First-principles data

Pb5STe4 (space group R-3m, rhombohedral), (11-20) slab, 9.0 Å thick film
functional: DFT-HSE06
mean distance to the closest neighbouring atom: 2.954 Å
distance between the top and bottom atomic planes of the slab: 7.231 Å
shortest interatomic distance: 2.729 Å

Ru4Ni (space group Immm, orthorhombic), (0 0 1) slab, 13.1 Å thick film
functional: DFT-r2SCAN
mean distance to the closest neighbouring atom: 2.520 Å
distance between the top and bottom atomic planes of the slab: 11.46 Å
shortest interatomic distance: 2.463 Å

Ca2ZnN2 (space group I4/mmm, tetragonal), (1 0 0) slab, 3.6 Å thick film
functional: DFT-r2SCAN
mean distance to the closest neighbouring atom: 1.979 Å
distance between the top and bottom atomic planes of the slab: 2.511 Å
shortest interatomic distance: 1.819 Å

FeW3 (space group Fm-3m, cubic), (1 1 0) slab, 8.7 Å thick film
functional: DFT-PBEsol
mean distance to the closest neighbouring atom: 2.595 Å
distance between the top and bottom atomic planes of the slab: 6.474 Å
shortest interatomic distance: 2.545 Å